Simulation summary

Within r2SCAN+U, CeCs4F7 (C2/m) is found to have a local magnetic moment on Ce of 0.93 Bohr magnetons.

Fe5Ge2 (C2/m) was studied in r2SCAN, where its local magnetic moment on Ge equals -0.07 Bohr magnetons.